Computed values

| Crystal | Symmetry | System | Method | Remark | Result |
|---|---|---|---|---|---|
| K2NiF4-type Ba2RuO4 | - | (001) facet, 13.6 Å thick film | MACE-MPA-0 (machine-learned potential) | - | surface formation energy 0.3 J m-2 |
| HfZrWMo3 | R3m | Fe on the Mo site, substituted fraction x = 1/12 | PBEsol | doubtful | highest spin moment of any atom 0.685 μB |
| RhCuAl4 | I422 | - | PET-OMAD-S (machine-learned potential) | without LO-TO splitting | ω_max(Γ) 345 1/cm |
| Hf2SnGeO8 | Pm | - | MACE-MPA-0+D3(BJ) (machine-learned potential) | - | volume per atom 11 Å3/atom |